DFT results

When orthorhombic WCrMo [Fmm2, no. 42] is calculated with revTPSS (remark: doubtful: it includes the strain energy of another functional's geometry), the energy of mixing ΔE<sub>mix</sub> (reference states: WCr<sub>2</sub> and WMo<sub>2</sub>, both in space group I4/mmm) is 39.44 meV atom⁻¹.